AgMg2InTe4 in I-42m by strained cells' stresses (r²SCAN+rVV10) → longitudinal modulus, as AMSET was given it 58 GPa
In6MoO12 in R-3 by strained cells' stresses (r²SCAN) → longitudinal modulus, as AMSET was given it 262 GPa